| compound | system | theory | remark | Cl 2p3/2 binding energy (referenced to the vacuum level of the adsorbate-free surface, calibrated to one measured line) [eV] |
|---|---|---|---|---|
| clean 4H-SiC(112̄0) surface | Cl atom (in Cl3Si; bonded to Si, and to Si of the surface) of reacted SiCl4 (split into Cl3Si (on C and Si) and Cl (on Si)), adsorbed at a surface density of 0.93 × 10¹⁴ per cm² | HSE06 ΔSCF on r2SCAN+rVV10 geometries | its lab check passed, but had no case like this; other products may be lower | 206.08 |